Ga2In3Tl3Na8 (No. 160) was studied in r²SCAN, where its decomposition energy (negative if stable) equals 32 meV per atom.
ordered Rb0.5K0.5CaP (No. 129) was studied in r2SCAN+rVV10, where its decomposition energy (negative if stable) equals 0 meV per atom.
Within r²SCAN, AlCo2Si2 (No. 156) is found to have a decomposition energy (negative if stable) of -24 meV per atom and a N(EF) of 0.27 per eV per atom.
VLu6Sb2 (No. 189) was studied in r²SCAN, where its decomposition energy (negative if stable) equals -8 meV per atom and its N(EF) equals 0.42 per eV per atom.